First-principles data

formula	system	theory	remark	result
reaction of the F⁻ anion with Si(GeH₃)(OH)₂–GeH₃ (model compound for SiGe) that cleaves the Si–Ge linkage in water	no extra explicit waters, [etchant] = 1 mol/L, by an associative mechanism	ωB97M-V/C-PCM//B3LYP-D4	this method missed its lab check; with so few waters the separated reactants lie too high, so the etchant seems too reactive	Gibbs energy of the reactant complex relative to the separated reactants (25 °C) -40.8 kJ/mol; Gibbs energy of the first transition state relative to the separated reactants (Si-F forms, 25 °C) -24.4 kJ/mol; Gibbs energy of the first intermediate relative to the separated reactants (adduct, 25 °C) -63.5 kJ/mol; Gibbs energy of the second intermediate relative to the separated reactants (with the bond broken and a new group on the center, 25 °C) -80.2 kJ/mol; Gibbs energy of the third transition state relative to the separated reactants (H transfer, 25 °C) -62.1 kJ/mol; Gibbs energy of the product complex relative to the separated reactants (25 °C) -115.4 kJ/mol
aqueous oxidation of the Si-Sb bond of SiH2(OH)-SbH2 (a cluster model of antimony-doped silicon) by H2O2 with HCl	3 additional explicit water molecules, 1 M preassociated etchant, stepwise oxidation	ωB97M-V/C-PCM//B3LYP-D4	this method missed its lab check	Gibbs energy of the reactant complex relative to the separated reactants (25 °C) 22.6 kJ/mol; Gibbs energy of the first transition state relative to the separated reactants (Si-O forms and H transfer, 25 °C) 68.9 kJ/mol; Gibbs energy of the intermediate relative to the separated reactants (adduct, 25 °C) 51.6 kJ/mol; Gibbs energy of the product complex relative to the separated reactants (25 °C) -454.0 kJ/mol